According to r²SCAN, a Zn atom (bonded to 5 O; 3.36 Å from the defect) at an O vacancy holding one H (charge +1; as H on metal; the missing O was bonded to 1 In, 1 Ga and 1 Zn; nearest metals Ga at 1.7 Å, Zn at 1.8 Å, In at 2.3 Å, Zn at 3.4 Å and In at 3.5 Å) in In-Ga-Zn oxide (amorphous, 5:1:3 metal atomic ratio) (remark: such values missed their lab check; a learned potential made the glass) has a quadrupole coupling C_Q of ⁶⁷Zn of 16.9 MHz and a field-gradient asymmetry η of 0.75.
According to LAK on r2SCAN geometries, a Zn atom (bonded to 4 O; 3.05 Å from the defect) at an O vacancy (charge 0; the missing O was bonded to 2 In, 1 Ga and 1 Zn; nearest metals Ga at 1.5 Å, In at 2.1 Å, In at 2.6 Å, Zn at 2.9 Å and Zn at 3.0 Å) in amorphous In-Ga-Zn oxide (In:Ga:Zn = 3:2:1) (remark: such values missed their lab check; a learned potential made the glass) has a quadrupole coupling C_Q of ⁶⁷Zn of 31.1 MHz.
At the HSE06 on r2SCAN geometries level, a Zn atom (bonded to 4 O; 3.82 Å from the defect) at an O vacancy with one H 3.8 Å away (charge -1; as H on metal; the missing O was bonded to 1 In, 1 Ga and 2 Zn; the metals nearest to the vacant site are Zn at 1.6 Å, In at 1.6 Å, Zn at 2.1 Å, Zn at 2.4 Å and Ga at 2.9 Å) in In-Ga-Zn oxide (amorphous, 1:1:4 metal atomic ratio) (remark: such values missed their lab check; a learned potential made the glass; it may ionize in a larger cell; metals trap two of the electrons, and in HSE06 such forms are almost never as stable as charge +1) shows a quadrupole coupling C_Q of ⁶⁷Zn of -15.7 MHz.
At the LAK on r2SCAN geometries level, a Zn atom (bonded to 4 O; 3.91 Å from the defect) at interstitial H (charge -1; as a hydroxyl; nearest metals Zn at 2.4 Å, Ga at 2.6 Å, Zn at 2.6 Å, Ga at 2.6 Å and Zn at 3.0 Å) in a-GaZnO (Ga:Zn = 1:2) (remark: such values missed their lab check; a learned potential made the glass; metals trap two of the electrons, and in HSE06 such forms are almost never as stable as charge +1) shows a quadrupole coupling C_Q of ⁶⁷Zn of 40.3 MHz.
At the r²SCAN level, a Zn atom (bonded to 4 O; 2.40 Å from the defect) at interstitial H (charge +1; as a hydroxyl; nearest metals Zn at 2.3 Å, Zn at 2.4 Å, Zn at 2.5 Å, Zn at 2.8 Å and In at 3.3 Å) in amorphous In-Zn oxide (In:Zn = 1:3) (remark: such values missed their lab check; a learned potential made the glass; includes a lasting rearrangement of the glass) shows a quadrupole coupling C_Q of ⁶⁷Zn of -20.6 MHz and a field-gradient asymmetry η of 0.47.
At the LAK on r2SCAN geometries level, a Zn atom (bonded to 5 O at 1.97 to 2.20 Å) in amorphous In-Ga-Zn oxide (In:Ga:Zn = 5:1:6) (defect-free, quenched sample 5) (remark: such values missed their lab check; a learned potential made the glass) shows a quadrupole coupling C_Q of ⁶⁷Zn of 7.3 MHz.
At the r²SCAN level, a Zn atom (bonded to 5 O; 2.87 Å from the defect) at an O vacancy (charge +2; the missing O was bonded to 3 In; nearest metals In at 2.2 Å, In at 2.4 Å, In at 2.7 Å, Zn at 2.9 Å and In at 3.4 Å) in amorphous In-Zn oxide (In:Zn = 5:1) (remark: such values missed their lab check; a learned potential made the glass) shows a quadrupole coupling C_Q of ⁶⁷Zn of 12.4 MHz and a field-gradient asymmetry η of 0.53.
At the HSE06 on r2SCAN geometries level, a Zn atom (bonded to 4 O; to 3 O without the defect; 3.47 Å from the defect) at an O vacancy holding one H (charge +1; as H on metal; the missing O was bonded to 2 Ga and 1 Zn; nearest metals Ga at 1.7 Å, Zn at 2.2 Å, Ga at 2.9 Å, Ga at 3.0 Å and Zn at 3.3 Å) in In-Ga-Zn oxide (amorphous, 1:2:1 metal atomic ratio) (remark: such values missed their lab check; a learned potential made the glass; includes a lasting rearrangement of the glass) shows a quadrupole coupling C_Q of ⁶⁷Zn of 36.0 MHz.
According to LAK on r2SCAN geometries, a Zn atom (neighbours O at 1.93, 1.94, 1.97 and 2.03 Å; nearest metal Ga at 2.83 Å; 3.93 Å from the defect) at interstitial H (charge +1; as a hydroxyl; nearest metals Ga at 2.4 Å, In at 2.5 Å, In at 2.5 Å, Zn at 2.7 Å and Ga at 2.9 Å) in In-Ga-Zn oxide (amorphous, 1:3:2 metal atomic ratio) (remark: such values missed their lab check; a learned potential made the glass) has a quadrupole coupling C_Q of ⁶⁷Zn of 16.5 MHz and a field-gradient asymmetry η of 0.66.
According to r2SCAN with semicore states, a Zn atom (bonded to 4 O at 1.93 to 2.06 Å) in amorphous In-Zn oxide (In:Zn = 1:2) (defect-free, quenched sample 3) (remark: such values missed their lab check; a learned potential made the glass) has a quadrupole coupling C_Q of ⁶⁷Zn of -14.7 MHz.
According to LAK on r2SCAN geometries, a Zn atom (bonded to 4 O at 1.92 to 2.20 Å) in amorphous Ga-Zn oxide (Ga:Zn = 5:1) (defect-free, quenched sample 4) (remark: such values missed their lab check; a learned potential made the glass) has a quadrupole coupling C_Q of ⁶⁷Zn of 46.2 MHz.
At the HSE06 on r2SCAN geometries level, a Zn atom (bonded to 4 O; 2.48 Å from the defect) at interstitial H (charge +1; as a hydroxyl; nearest metals Zn at 2.3 Å, Zn at 2.5 Å, Zn at 2.5 Å, Zn at 2.6 Å and Ga at 2.8 Å) in In-Ga-Zn oxide (amorphous, 2:1:3 metal atomic ratio) (remark: such values missed their lab check; a learned potential made the glass) shows a quadrupole coupling C_Q of ⁶⁷Zn of 27.1 MHz.
According to LAK on r2SCAN geometries, a Zn atom (bonded to 4 O; 3.60 Å from the defect) at an O vacancy holding one H (charge -1; as H on metal; the missing O was bonded to 1 In, 1 Ga and 1 Zn; nearest metals Ga at 1.5 Å, In at 1.8 Å, Zn at 2.3 Å, In at 3.4 Å and Ga at 3.6 Å) in In-Ga-Zn oxide (amorphous, 1:4:1 metal atomic ratio) (remark: such values missed their lab check; a learned potential made the glass; metals trap two of the electrons, and in HSE06 such forms are almost never as stable as charge +1) has a quadrupole coupling C_Q of ⁶⁷Zn of -26.7 MHz.
According to HSE06 on r2SCAN geometries, a Zn atom (bonded to 4 O; 3.77 Å from the defect) at interstitial H (charge +1; as a hydroxyl; nearest metals Zn at 2.5 Å, In at 2.7 Å, Zn at 3.0 Å, Zn at 3.1 Å and Ga at 3.4 Å) in a-InGaZnO$_{4}$ at a low density of 5.24 g/cm³ (remark: such values missed their lab check; a learned potential made the glass; includes a lasting rearrangement of the glass) has a quadrupole coupling C_Q of ⁶⁷Zn of -18.6 MHz.
At the r²SCAN level, a Zn atom (bonded to 4 O; 2.43 Å from the defect) at interstitial H (charge -1; as a hydroxyl; nearest metals Ga at 2.3 Å, Zn at 2.4 Å, In at 3.0 Å, Ga at 3.1 Å and In at 3.1 Å) in In-Ga-Zn oxide (amorphous, 1:1:2 metal atomic ratio) (remark: such values missed their lab check; a learned potential made the glass; it may ionize in a larger cell; metals trap two of the electrons, and in HSE06 such forms are almost never as stable as charge +1) shows a quadrupole coupling C_Q of ⁶⁷Zn of 11.6 MHz and a field-gradient asymmetry η of 0.79.
At the r²SCAN level, a Zn atom (bonded to 4 O and 1 H; to 4 O without the defect; 1.79 Å from the defect) at an O vacancy holding one H (charge +1; as H on metal; the missing O was bonded to 1 Ga and 3 Zn; nearest metals Zn at 2.0 Å, Zn at 2.0 Å, Ga at 2.1 Å, Zn at 2.1 Å and Ga at 3.2 Å) in a-GaZnO (Ga:Zn = 1:1) (remark: such values missed their lab check; a learned potential made the glass) shows a quadrupole coupling C_Q of ⁶⁷Zn of -16.3 MHz and a field-gradient asymmetry η of 0.57.
According to LAK on r2SCAN geometries, a Zn atom (with a share of the trapped electrons; neighbours O at 1.98, 2.02 and 2.10 Å; nearest metal In at 2.72 Å; 4.08 Å from the defect) at interstitial H (charge -1; as a hydroxyl; nearest metals Zn at 2.5 Å, Zn at 2.6 Å, Zn at 2.7 Å, In at 2.9 Å and Zn at 3.2 Å) in a-InZnO (In:Zn = 1:1) (remark: such values missed their lab check; a learned potential made the glass; it may ionize in a larger cell; metals trap two of the electrons, and in HSE06 such forms are almost never as stable as charge +1) has a quadrupole coupling C_Q of ⁶⁷Zn of 16.2 MHz and a field-gradient asymmetry η of 0.26.
According to LAK on r2SCAN geometries, a Zn atom (bonded to 4 O at 1.88 to 1.99 Å) in a-InZnO (In:Zn = 2:1) (defect-free, melt-quenched sample 7) (remark: such values missed their lab check; a learned potential made the glass) has a quadrupole coupling C_Q of ⁶⁷Zn of -21.8 MHz.
According to r²SCAN, a Zn atom (bonded to 4 O; 3.93 Å from the defect) at interstitial H (charge -1; as a hydroxyl; nearest metals Zn at 2.3 Å, Ga at 2.4 Å, Ga at 2.5 Å, Ga at 2.7 Å and Ga at 2.8 Å) in a-GaZnO (Ga:Zn = 2:1) (remark: such values missed their lab check; a learned potential made the glass; metals trap two of the electrons; includes a lasting rearrangement of the glass) has a quadrupole coupling C_Q of ⁶⁷Zn of 34.6 MHz and a field-gradient asymmetry η of 0.60.
At the r²SCAN level, a Zn atom (bonded to 3 O and 1 H; to 4 O without the defect; 1.60 Å from the defect) at an O vacancy holding one H (charge -1; as H on metal; the missing O was bonded to 1 In and 3 Zn; nearest metals Zn at 1.6 Å, Zn at 1.9 Å, In at 2.1 Å, Zn at 2.5 Å and Zn at 3.1 Å) in a-InZnO (In:Zn = 1:5) (remark: such values missed their lab check; a learned potential made the glass; it may ionize in a larger cell; metals trap two of the electrons, and in HSE06 such forms are almost never as stable as charge +1) shows a quadrupole coupling C_Q of ⁶⁷Zn of 12.4 MHz and a field-gradient asymmetry η of 0.84.
According to LAK on r2SCAN geometries, a Zn atom (bonded to 4 O; 3.71 Å from the defect) at an O vacancy (charge 0; the missing O was bonded to 2 Ga and 1 Zn; nearest metals Ga at 1.3 Å, Ga at 1.5 Å, Zn at 2.6 Å, Zn at 3.1 Å and Zn at 3.1 Å) in a-GaZnO (Ga:Zn = 1:5) (remark: such values missed their lab check; a learned potential made the glass) has a quadrupole coupling C_Q of ⁶⁷Zn of 23.2 MHz.
At the r²SCAN level, a Zn atom (bonded to 4 O; to 5 O without the defect; 2.57 Å from the defect) at an O vacancy with one H 3.6 Å away (charge -1; as H on metal; the missing O was bonded to 2 In and 1 Zn; the metals nearest to the vacant site are In at 1.6 Å, In at 2.1 Å, In at 2.2 Å, Zn at 2.6 Å and Zn at 3.1 Å) in In-Ga-Zn oxide (amorphous, 3:1:1 metal atomic ratio) (remark: such values missed their lab check; a learned potential made the glass; it may ionize in a larger cell; metals trap two of the electrons, and in HSE06 such forms are almost never as stable as charge +1; the sign means little, as η is near 1) shows a quadrupole coupling C_Q of ⁶⁷Zn of -23.1 MHz and a field-gradient asymmetry η of 0.93.
At the LAK on r2SCAN geometries level, a Zn atom (bonded to 4 O at 1.88 to 2.31 Å) in In-Ga-Zn oxide (amorphous, 2:3:1 metal atomic ratio) (defect-free, melt-quenched sample 5) (remark: such values missed their lab check; a learned potential made the glass) shows a quadrupole coupling C_Q of ⁶⁷Zn of 38.0 MHz.
At the LAK on r2SCAN geometries level, a Zn atom (bonded to 5 O at 1.90 to 2.23 Å) in amorphous In-Ga-Zn oxide (In:Ga:Zn = 10:1:1) (defect-free, quenched sample 5) (remark: such values missed their lab check; a learned potential made the glass) shows a quadrupole coupling C_Q of ⁶⁷Zn of -19.0 MHz.
According to LAK on r2SCAN geometries, a Zn atom (bonded to 4 O; 3.79 Å from the defect) at an O vacancy holding two H (charge +2; as one H on metal and a hydroxyl; the missing O was bonded to 2 In and 1 Zn; nearest metals In at 1.8 Å, Zn at 2.5 Å, Zn at 2.7 Å, In at 2.8 Å and Zn at 3.2 Å) in amorphous In-Ga-Zn oxide (In:Ga:Zn = 2:1:2) (remark: such values missed their lab check; a learned potential made the glass; the structure isn't a minimum in HSE06; includes a lasting rearrangement of the glass) has a quadrupole coupling C_Q of ⁶⁷Zn of 26.9 MHz.